Simulation summary

When TiRhPtCu (Pmmm) (pressurized to 1.5 GPa) is calculated with r2SCAN+D3(BJ)-ATM, the volume is 13.6 Å³ per atom.
We ran N12 on SiCoGe (Pnma) and found that its volume is 13.4 Å³ per atom.
When Mg$_2$LuWO$_6$ (C2/m) is calculated with r2SCAN meta-GGA, the volume is 11.7 Å³ per atom.
When Y$_{10}$FeCd$_3$ (P6$_3$/mmc) is calculated with GGA-PBE, the volume is 27.9 Å³ per atom.
When Ba$_3$SiS$_4$O (R3m) (pressurized to 0.5 GPa) is calculated with r2SCAN+SOC, the volume is 27.7 Å³ per atom.
We ran GGA-PBEsol on CrNi2AuN (P4/mmm, #123) (remark: not the ground state) and found that its volume is 11.2 Å³ per atom.
We ran HSE06+D3 on C$_6$Br$_6$ (P2$_1$/c) and found that its volume is 23.1 Å³ per atom.
We ran r2SCAN meta-GGA on Ta$_6$CrMo$_5$ (Immm) and found that its volume is 16.3 Å³ per atom.